DFT results

[GGA-PBEsol] Ag_3 on θ-TaN(0001) terminated by 1 ML NH at the next N sites, lowest heaped or upright form (remark: an idealized termination): shortest Ag-Ag distance within the cluster = 2.61 Å, shortest distance to a surface H atom = 2.20 Å, net Bader charge on the cluster = 0.36 e, net Hirshfeld spin moment on the cluster = 0.0 μB, adhesion energy against the free cluster frozen in this shape (positive if bound) = 1.51 eV
[r2SCAN+rVV10] 3-atom Ag cluster on Ru(0001), with a full layer of H in fcc hollows, lowest heaped or upright form: shortest Ag-Ag distance within the cluster = 2.65 Å, shortest distance to a surface H atom = 2.09 Å, net Bader charge on the cluster = 0.35 e, net Hirshfeld spin moment on the cluster = 0.0 μB, adhesion energy against the free cluster frozen in this shape (positive if bound) = 3.74 eV
[r2SCAN+rVV10] a 4-atom Ag cluster on bare WC(0001), ending in W, lowest heaped or upright form: shortest Ag-Ag distance within the cluster = 2.73 Å, shortest distance to a surface W atom = 2.78 Å, net Bader charge on the cluster = -0.69 e, net Hirshfeld spin moment on the cluster = 0.0 μB, adhesion energy against the free cluster frozen in this shape (positive if bound) = 7.77 eV
[r2SCAN+rVV10] Ag_3 cluster on low-cristobalite SiO₂(101) with 4.9 single silanol groups per square nanometre, lowest heaped or upright form: shortest Ag-Ag distance within the cluster = 2.63 Å, shortest distance to a surface O atom = 2.33 Å, net Bader charge on the cluster = 0.08 e, net Hirshfeld spin moment on the cluster = 0.9 μB, adhesion energy against the free cluster frozen in this shape (positive if bound) = 1.21 eV
[r2SCAN+rVV10] 6-atom Ag cluster on the bare, p(2×2)-reconstructed Si(100) surface with buckled dimers, lowest heaped or upright form: shortest Ag-Ag distance within the cluster = 2.69 Å, shortest distance to a surface Si atom = 2.51 Å, net Bader charge on the cluster = -0.06 e, net Hirshfeld spin moment on the cluster = 0.0 μB, adhesion energy against the free cluster frozen in this shape (positive if bound) = 9.11 eV
[r2SCAN+rVV10] adsorbed Ag cluster of size n = 4 on Pt(111), lowest flat-lying form (remark: the program warned about an electronic state): shortest Ag-Ag distance within the cluster = 2.83 Å, shortest distance to a surface Pt atom = 2.72 Å, net Bader charge on the cluster = 0.79 e, net Hirshfeld spin moment on the cluster = 0.0 μB, adhesion energy against the free cluster frozen in this shape (positive if bound) = 7.94 eV
[r2SCAN+rVV10] Ag_4 cluster on the clean GaN(101̄0) surface, lowest heaped or upright form: shortest Ag-Ag distance within the cluster = 2.59 Å, shortest distance to a surface N atom = 2.16 Å, net Bader charge on the cluster = 0.20 e, net Hirshfeld spin moment on the cluster = 0.0 μB, adhesion energy against the free cluster frozen in this shape (positive if bound) = 4.19 eV
[r2SCAN+rVV10] Ag_4 cluster on the clean MgO(100) surface, lowest heaped or upright form: shortest Ag-Ag distance within the cluster = 2.60 Å, shortest distance to a surface O atom = 2.21 Å, net Bader charge on the cluster = -0.25 e, net Hirshfeld spin moment on the cluster = 0.0 μB, adhesion energy against the free cluster frozen in this shape (positive if bound) = 1.85 eV